First-principles data

- HfZrO₄ (Pc, #7), Y_Hf-C_O complex, polar orthorhombic phase, Hf and Zr in alternate (001) planes, charge +1, on the O site with 2 Zr at 2.04 to 2.16 Å and 1 Hf at 2.13 Å, atom: Y with 7 O at 2.15 to 3.00 Å, part of the defect: r2SCAN ΔSCF (remark: such values missed their lab check, which had only other elements) Y 3d BE shift referenced to the yttrium-on-hafnium defect with charge -1 0.58 eV, initial-state contribution to the Y 3d core-level shift relative to substitutional Y on the Hf site in charge state -1 0.65 eV, final-state relaxation contribution to the Y 3d BE shift (reference: Y on the Hf sublattice at charge -1) -0.07 eV